1. Si (100) covered by SrSi: r²SCAN with HSE06 band edges E<sub>c</sub> − E<sub>F</sub> at the interface 0.393 eV, E<sub>F</sub> − E<sub>v</sub> at the interface 0.726 eV
2. 1L WSi<sub>2</sub>N<sub>4</sub> supported on Pd (110): r²SCAN+rVV10 with HSE06 band edges (remark: this method failed a lab check: a barrier's change between two contacts, against spectra) E<sub>c</sub> − E<sub>F</sub> at the interface 1.04 eV, E<sub>F</sub> − E<sub>v</sub> at the interface 1.65 eV
3. CuPd (110)/β-gallia-type Ga<sub>2</sub>O<sub>3</sub> (010) interface: r²SCAN+rVV10 with HSE06 band edges E<sub>c</sub> − E<sub>F</sub> at the interface 1.49 eV
4. fcc Ag (100)/cubic MgSe<sub>2</sub> (100): r²SCAN+rVV10 with HSE06 band edges (remark: this method failed a lab check: a barrier's change between two metals on one substrate) E<sub>c</sub> − E<sub>F</sub> at the interface 1.70 eV, E<sub>F</sub> − E<sub>v</sub> at the interface 0.970 eV
5. hexagonal Nb<sub>3</sub>Te<sub>4</sub> (10-10)/orthorhombic GdAlO<sub>3</sub> (001): r²SCAN+rVV10 with HSE06 band edges (remark: this method failed a lab check: a barrier's change between two metals on one substrate; 4f levels left out) E<sub>c</sub> − E<sub>F</sub> at the interface 3.03 eV, E<sub>F</sub> − E<sub>v</sub> at the interface 3.80 eV
6. orthorhombic Co<sub>2</sub>Si (001)/columbite MgNb<sub>2</sub>O<sub>6</sub> (010): r²SCAN+rVV10 with HSE06 band edges (remark: this method failed a lab check: a barrier's change between two metals on one substrate) E<sub>c</sub> − E<sub>F</sub> at the interface 1.11 eV, E<sub>F</sub> − E<sub>v</sub> at the interface 4.07 eV
7. hexagonal niobium nitride (10-12)/thallium hexachloroplatinate (100): r²SCAN+rVV10 with HSE06 band edges (remark: this method failed a lab check: a barrier's change between two metals on one substrate) E<sub>c</sub> − E<sub>F</sub> at the interface 0.364 eV, E<sub>F</sub> − E<sub>v</sub> at the interface 2.20 eV
8. Pm-3m MgAu(100) on Fd-3m MgIn2S4(100): r²SCAN+rVV10 with HSE06 band edges (remark: this method failed a lab check: a barrier's change between two metals on one substrate) E<sub>c</sub> − E<sub>F</sub> at the interface 0.178 eV, E<sub>F</sub> − E<sub>v</sub> at the interface 2.55 eV
9. Cr(110) on Nb2O5(110) (B-type pentoxide structure): r²SCAN+rVV10 with HSE06 band edges E<sub>c</sub> − E<sub>F</sub> at the interface 0.321 eV
10. rutile RuO<sub>2</sub> (100)/β-Zr<sub>2</sub>N<sub>2</sub>S (0001): r²SCAN+rVV10 with HSE06 band edges (remark: this method failed a lab check: a barrier's change between two metals on one substrate) E<sub>c</sub> − E<sub>F</sub> at the interface 0.809 eV, E<sub>F</sub> − E<sub>v</sub> at the interface 0.622 eV
11. ZnS (001) covered by α-FeSi<sub>2</sub>: r²SCAN with HSE06 band edges (remark: this method failed a lab check: a barrier's change between two contacts on one III–V crystal; this method failed a lab check: a barrier's change between two nitrides or other such compounds on Si or Ge) E<sub>c</sub> − E<sub>F</sub> at the interface 1.48 eV, E<sub>F</sub> − E<sub>v</sub> at the interface 1.88 eV
12. fcc Ag (100)/trirutile MgSb<sub>2</sub>O<sub>6</sub> (100): r²SCAN+rVV10 with HSE06 band edges (remark: this method failed a lab check: a barrier's change between two metals on one substrate) E<sub>c</sub> − E<sub>F</sub> at the interface 0.258 eV, E<sub>F</sub> − E<sub>v</sub> at the interface 3.01 eV